Simulation summary

| Compound | Symmetry | Theory | Volume [Å³/atom] |
|---|---|---|---|
| ScRhCuMg intermetallic | F-43m | optB88-vdW | 16.2 |
| AlGa₂InAs₂P₂ | P2 | r²SCAN | 22.8 |